Simulation summary

compound & space group & case & functional & remark & result \\
\hline
ordered AlP₀.₅Sb₀.₅ & Pmn2₁ & - & vdW-DF2 & - & bulk modulus 54 GPa \\
Zr6SnBi2 & P-62m & (10-10) surface, 6.7 Å film & PBEsol & - & work function 3.8 eV \\
ordered MnClBr₀.₅I₀.₅ & Cm & point defect Ag_Mn (next to 3 Br and 3 Cl), on 1 of 8 sublattice sites & PET-OMat-S (machine-learned potential) & doubtful: it includes the strain energy of another functional's geometry & substitution energy 1.6 eV \\
Pt₄GaSn & P4/mmm & (101) surface, 10.2 Å slab & HSE06 & - & computed band gap 0.0 eV \\
ordered Sn₀.₆Ge₀.₄ & Cm & - & r2SCAN & - & density of states within about 0.4 eV of the Fermi level 0.077 states/eV per atom \\
Ti₃AgTe₆ & R3̄ & (112̄0) surface, 9.8 Å slab & r2SCAN & doubtful: it includes the strain energy of another functional's geometry & surface energy 0.4 J/m2 \\
trinickel boride & P1 & - & HISS & - & density of states within about 0.4 eV of the Fermi level 0.395 states/eV per atom \\
MnIr₃ & Pm3̄m & (111) surface, 6.5 Å slab & r2SCAN & - & computed band gap 0.0 eV \\
In2GaP2As & P-3m1 & (10-10) surface, 9.9 Å film & HSEsol & - & computed band gap 0.0 eV \\
Sr₂AgCu₃P₄ & P4̄m2 & point defect Va_P⁰ (site 2 of 3), 30 atoms per supercell & PBEsol & doubtful: it relaxed to a cell whose proportions differ from the given one's by over 8% & density of states within about 0.4 eV of the Fermi level 0.332 states/eV per atom \\
HfPt3S8 & C2/m & sheet, 1 layer & r²SCAN+D3(BJ) & - & electron affinity 5.2 eV \\
PbGe₃ & P4̄m2 & point defect Ge_Pb⁰, 32 atoms per supercell & PBEsol & - & mean outward shift of the defect site's first shell of neighbours -0.184 Å; largest shift of a host atom 0.184 Å \\
CdSiSb₂ & - & thin film exposing the (110) face, ~9 Å thick, indexed on the ordered crystal's axes, outermost Sb replaced by As & HISS & - & electron affinity 4.3 eV \\
OsAl₂B₂ & P4/mbm & - & vdW-DF-cx & doubtful: it includes the strain energy of another functional's geometry & formation energy -0.2 eV/atom \\
TaSnSe₂ & P6₃/mmc & (112̄0) surface, 8.5 Å slab & HSE06 & - & computed band gap 0.0 eV \\
MgCu₂O₃ & Pmmn & point defect C_O (5-fold site), dopant: C, 8.33% & HSE06 & doubtful: the average over energy may be far from the value at the Fermi level itself, and can even change the other way & density of states within about 0.4 eV of the Fermi level 0.139 states/eV per atom \\
tetragonal zircon BiVO4 & I41/amd & P substituting for O, 1 in 24 & HSE06 & - & computed widest gap near the Fermi level 1.901 eV; computed gap between filled and empty levels 1.901 eV; net spin moment of the cell 1 μB; largest spin moment on one atom 0.451 μB \\
Ti₂RuNiGe₂ & Pmn2₁ & (100) surface, 3.8 Å slab & HSE06 & doubtful: it includes the strain energy of another functional's geometry & surface energy 2.0 J/m2 \\
Pd8AgZn2 & C2/m & - & optPBE-vdW & - & density of states within about 0.4 eV of the Fermi level 0.807 states/eV per atom \\
B2 CoAl & Pm-3m & Ru substituting for Co, 1 in 16 & HSE06 & - & density of states within about 0.4 eV of the Fermi level 0.142 states/eV per atom \\
V₃NiIr₂ & C2/m & - & r2SCAN & - & density 12.63 g/cm³; mean distance to the nearest neighbour 2.574 Å; lattice constant a 8.263 Å; lattice constant b 3.781 Å; lattice constant c 5.251 Å; β of the conventional cell 107.3 ° \\
Bi₃S₄ & R3̄m & two-dimensional structure, 1 ML & LDA & - & density of states within about 0.2 eV of the Fermi level 0.313 states/eV per atom \\
Au2Al & Pnma & (001) surface, 13.3 Å film & HSE06 & - & density of states within about 0.2 eV of the Fermi level 0.268 states/eV per atom \\
Hf₂PtAu & - & thin film exposing the (001) face, ~13 Å thick, indexed on the ordered crystal's axes, outermost Hf replaced by Zr & HSE06 & - & density of states within about 0.2 eV of the Fermi level 0.381 states/eV per atom \\